Computed values

Task: estimate the DFT-LDA result for Al4GaInN6 (P3m1) (+3% equibiaxial strain in (10-10), other strain components zero).
Answer: mean distance to the nearest neighbour 1.940 Å, shortest distance from In to its first shell of neighbours 2.081 Å and longest distance from In to its first shell of neighbours 2.231 Å